Computed values

α-cristobalite SiO2(101) with 4.9 single silanols per nm², N atom (in a molecule with no bond to the surface; bonded to 2 C and W; accepting an H bond from O; one of 2 alike) of intact adsorbed W(NtBu)2(NMe2)2, coverage 0.61 per nm² by r2SCAN+rVV10 => bond length d(N-C) 1.46 Å, bond length d(N-W) 2.01 Å, H-to-acceptor distance in the hydrogen bond received from oxygen 1.70 Å, vertical offset Δz from the highest non-H atom of the pre-adsorption surface 2.2 Å
bixbyite In2O3 (Ia-3), Ti–vacancy defect pair (Ti_In–V_In), 6-fold O-coordinated In site (mean distance 2.18 Å) and 6-fold O-coordinated In site (mean distance 2.19 Å), total magnetic moment 1 μB for q = -1 and 0 μB for q = -2, metastable configuration for q = -1 by HISS (remark: one charge is never the lowest (negative U); such values missed their lab check) => vertical emission energy for radiative electron capture at charge state -1 0.23 eV, vertical absorption energy for exciting an electron from the defect at charge -2 to the conduction band 2.79 eV
surface-hydroxylated m-ZrO2(-111) (4.5 OH_br/nm²), surface O atom (bonded to H and Zr, and to Zr of the adsorbate; 0.3 Å above the adsorbate-free surface's top heavy atom) beside intact adsorbed Zr(NEtMe)4, θ = 0.75 nm⁻² by r2SCAN ΔSCF on r2SCAN+rVV10 geometries (remark: its lab check passed, but had no case like this; a bond of the surface opens) => O 1s binding energy (referenced to the vacuum level of the adsorbate-free surface, calibrated to one measured line) 536.30 eV, O 1s core-level shift with respect to the substrate line 1.64 eV, O 1s initial-state shift vs. the substrate line 0.77 eV, final-state contribution to the O 1s core-level shift relative to the substrate peak 0.87 eV
reaction Ru(Me-amd)2(CO)2* → Ru(CH3NC(CH3)NCH2)(Me-amd)(CO)2* + H* on Ru(0001) precovered with 4.4 C2H5 per nm², 1.59 nm² cell, Me-amd: N,N'-dimethylacetamidinate by RPBE//rev-vdW-DF2 (remark: the layer rearranges into a higher form than its reference, and a lower one may exist; the search may have missed a lower arrangement of the layer; it binds differently on the clean surface) => ΔΔE_TS (covered − clean, each vs. gas phase) 3.53 eV
amorphous 1:1:2 indium-gallium-zinc oxide, H on metal at an O vacancy holding one H (charge +1) by HSE06 on r2SCAN geometries (remark: such values missed their lab check, which had only other elements; a learned potential made the glass; some sites include a lasting rearrangement of the glass) => mean abs(C_Q) of ²H over 4 sites coordinated by 2 Zn 0.051 MHz
CpH adsorbed on Al-terminated D023-ZrAl3(110) by RPBE//rev-vdW-DF2 (remark: the same calculation in rev-vdW-DF2 missed its lab check) => adsorption energy ΔE_ads (exothermic negative) -0.38 eV, formation energy (reference species: CH4(g), H2(g)) 6.12 eV
solution-phase reaction HOCl + SiH2(OH)(AsH2) → HCl + SiH2(OH)(OAsH2) (solvent: water), solutes in molecular (undissociated) form, 1 M in pure water, implicit solvation only by LC-ωPBE-D3(BJ)/SMD//B3LYP-D4 (remark: checked against only a few measurements) => ΔG_rxn at 25 °C -298.7 kJ mol⁻¹
zinc-blende GaAs (F-43m), As on Ga's site next to a vacancy of Ga, charge -2, spin 1/2, about Cs symmetry, nucleus: Ga with 4 As at 2.45 to 2.46 Å, 6.11 Å from the atom with the most spin, mean of 2 alike by r2SCAN on HSE06 geometries => Voronoi atomic spin population ρ 0.009 electrons
a-SiO2/a-InGaZnO4 stack, Ga atom (bonded to 4 O at 1.81 to 1.90 Å; 4.0 Å from the defect's centre; 3.0 Å into the amorphous InGaZnO4 from the interface) at an O vacancy with added H (charge +3; 3.0 Å into the amorphous InGaZnO4 from the interface) in a stack by PBEsol ΔSCF on HSE06 geometries (remark: atoms' shifts narrowly missed their lab check; one small model of the interface; includes a wider rearrangement of the stack; an unsure alignment; atoms move off their sites; the passivant doesn't stay bonded at the defect) => XPS binding-energy shift of Ga 2p from the same atom's defect-free value -0.03 eV, initial-state contribution to the Ga 2p core-level shift relative to the same atom without the defect 0.04 eV, final-state term of ΔEB(Ga 2p) relative to the same atom in the defect-free model -0.07 eV
C (Fd-3m), Pt on C's site, in its lowest form at each charge by HSE06 => elastic dipole P at charge -1, Fermi level at the valence band maximum, with Pij = P δij (positive for expansion of the host) 44.1 eV
reactant complex of the gas-phase addition W((CH3)3CN)2(N(CH3)2)2 + CH3OH → W((CH3)3CNH)((CH3)3CN)(N(CH3)2)2(CH3O), calculated as a singlet by ωB97M-V//ωB97X-D3(BJ) (remark: not checked against measurements) => H(298 K) − ΣH(free reactants, 298 K) -27.7 kJ mol⁻¹
amorphous In-Zn oxide (In:Zn = 2:1), O atom (bonded to 3 In and 1 Zn at 1.93 to 2.28 Å), defect-free, quenched sample 5 by r2SCAN with semicore states (remark: such values missed their lab check; a learned potential made the glass) => NQCC C_Q for ¹⁷O 1.60 MHz